scandium(III) iodide (space group P-31m) by PBE+D3(BJ) -> heat of formation -1.59 eV atom⁻¹; vs expt.: ScI3 (R-3): formation enthalpy -531.7 kJ/mol, or -1.378 eV/atom (298 K)
TiWTa2Si4 (space group Pmm2) by TPSS (remark: doubtful: it includes the strain energy of another functional's geometry) -> heat of formation -0.31 eV atom⁻¹
Ga6N5As (space group R32) by rVV10 -> heat of formation 0.01 eV atom⁻¹
Ca3SiSe (space group P3m1) by r²SCAN -> heat of formation -0.95 eV atom⁻¹
Sn2TaS6 (space group P-3m1) by GGA-PBE (remark: doubtful: it includes the strain energy of another functional's geometry) -> heat of formation -0.54 eV atom⁻¹
ZrCdAu6Se6 (space group R3) by GGA-PBE -> heat of formation -0.29 eV atom⁻¹
Zr3GeO8 (space group R-3m) by SevenNet-0 (machine-learned potential) -> heat of formation -2.73 eV atom⁻¹
Ni2AuSn (space group F-43m) by WC -> heat of formation 0.11 eV atom⁻¹
Sn2SbVO6 (space group Amm2) by rev-vdW-DF2 -> heat of formation -1.71 eV atom⁻¹
ordered Hf0.5Zr0.5NbO4 (space group C2/m) by GGA-PBE -> heat of formation -2.95 eV atom⁻¹
Al8AgNiIr2 (space group C222) by GGA-PBE -> heat of formation -0.42 eV atom⁻¹
Fe8PrNd3P8 (space group P4/mmm) by GGA-PBE -> heat of formation -0.98 eV atom⁻¹